DFT results

DFT-PBEsol gives Re segregated to the coincidence interface between Mo(110) and N-terminated wurtzite AlN(000-1) (interfacial solute density of one atom per 0.84 nm², 6:5 surface cells in coincidence at 19.5°, AlN side strained by 1.4% and -0.6%) (remark: the same calculation in r2SCAN missed its lab check; an idealized interface, with no sites tried inside the AlN; includes a transfer of charge that parted faces wouldn't have) a Rice-Wang change in the work of separation per solute atom (negative if embrittling) (solute on the AlN fracture surface) of -0.95 eV.
PBE0-D3(BJ)/SMD//B3LYP-D4 predicts that the aqueous reaction between the HF2⁻ anion and SiH(SiH3)(OH)-H (a cluster analogue of silicon) that breaks the Si–H bond (3 extra explicit H2O, [etchant] = 1 M, associative pathway) (remark: this method missed its lab check) has a Gibbs energy of the reactant complex relative to the separated reactants (25 °C) of 18.6 kJ/mol, a Gibbs energy of the first transition state relative to the separated reactants (Si-F forms, 25 °C) of 58.0 kJ/mol, a Gibbs energy of the intermediate relative to the separated reactants (adduct, 25 °C) of 33.8 kJ/mol, a Gibbs energy of the second transition state relative to the separated reactants (Si-H breaks and H transfer, 25 °C) of 48.4 kJ/mol and a Gibbs energy of the product complex relative to the separated reactants (25 °C) of -66.0 kJ/mol.
PW6B95-D3(BJ)//ωB97X-D3(BJ) gives the gas-phase reaction Mo(MeCp)(CO)(NO) + Si(OH)(OSiH3)3 → MoH(OSi(OSiH3)3)(MeCp)(CO)(NO) (second reactant: a molecular model of a lone silanol; surface modeled: silica) (remark: not checked against measurements; the path may end in a higher isomer of the product) a reaction enthalpy at 298 K of -121.0 kJ/mol.
PBEsol on r²SCAN+rVV10 geometries predicts that a free-standing (001) slab of polar orthorhombic (Pca21) ZrO2 with 6 cation layers (polar axis c, with 1 × (O added as a peroxide) on each face per 27 Å² cell, faces named by its polarization as cut) (remark: not checked against measurements; the film left that phase as it relaxed, and what it became depends on the search; rough, as the bare film leaves this phase) has an energy change from the bare film (per O added as a peroxide, taking up O2, negative if favorable) of -0.037 eV.
harmonic transition-state theory on RPBE//rev-vdW-DF2 gives dissociation of adsorbed SiHI3 into adsorbed SiHI2 and adsorbed I on Ni-terminated δ-Ni2Si(100), axes ordered b < a < c, at a PF3 precoverage of 2.9 nm⁻² (supercell area of 1.05 nm²) (remark: the layer rearranges into a higher form than its reference, and a lower one may exist) a log10 of the backward rate constant in s⁻¹ (300 °C, per site at unit coverages) of 2.2 and a log10 of the reaction probability per collision from the gas (300 °C, if the layer doesn't block it) of -6.0.
DD-r²SCAN gives Au on Al's site in wurtzite AlN (P63mc) (net spin 1 μB at charge -1 and 0 μB at charge -2) (remark: the carrier changes its orbital on the way; from an extrapolated curve; such barriers missed their lab check, and real ones can be far lower) a classical capture barrier from the configuration-coordinate curves (hole capture at charge -2) of 2.02 eV.
ωB97M-V/C-PCM//B3LYP-D4 predicts that neutral hydrolysis of the Si-O bond of Si(CF3)(OH)2-OSiH3 in water (cluster model of a low-k film or silane monolayer) (3 additional explicit water molecules, pure water, associative mechanism) (remark: this method missed its lab check; the change with temperature is unreliable) has a log10 of the Eyring rate per bond in s⁻¹ (80 °C, in pure water) of 3.8 and a log10 of the Eyring rate per bond in s⁻¹ (160 °C, in pure water) of 3.6.
HSE06 on r²SCAN geometries gives GaSb (F-43m) with Sn on 6.25% of the Ga sites (1.1×10²¹ cm⁻³) (periodic array of neutral dopants, at the undoped r2SCAN+rVV10 lattice, no spin-orbit coupling) (remark: not checked against measurements; the sampled k-points may miss some valleys) a Fermi level above the conduction band edge (undoped host with as many electrons in jellium) of 0.612 eV.
RPBE//rev-vdW-DF2 gives Al(N(CH3)3) adsorbed on Al-terminated Ni2Al3(10-11) (remark: the same calculation in rev-vdW-DF2 missed its lab check) a formation energy (against Al(s), CH4(g), NH3(g) and H2(g)) of 2.56 eV.
optB88-vdW on rev-vdW-DF2 geometries predicts that an ordered monolayer of the phosphonic acid C8H19O3P (R-PO(OH)2 → RPO3H* + ½ H2, R = octyl) on bare tetragonal W2N(001), of the β-Mo2N type (3.64 molecules per nm², 2 per cell) (remark: this kind of calculation missed its lab check; such changes were mostly too negative; noisy by about 0.05 eV) has a change in work function on coating of -2.00 eV.
harmonic transition-state theory on r²SCAN+rVV10//rev-vdW-DF2 gives the decomposition of surface-bound SiH2CH3 to surface-bound SiHCH3 and hydrogen adatom on Pt(111) (remark: the same calculation in rev-vdW-DF2 missed its lab check on barriers; no saddle was found on the path; a reactant or product has no intact minimum; further bonds break past the saddle) a log10 of the forward rate constant in s⁻¹ (200 °C) of 12.8, a log10 of the forward rate constant in s⁻¹ (300 °C) of 13.0 and a log10 of the forward rate constant in s⁻¹ (400 °C) of 13.0.
DFT-HSE06 gives Ge substituting for Zn (GeZn) in zinc selenide (ZnSe) (charge-neutral) (remark: from a small supercell, whose images affect the defect strongly) a distance from Ge to Se (the 4 nearest Se) of 2.67 Å and a stretching force constant between Ge and Se (the 4 nearest Se) of 3.6 eV/Å².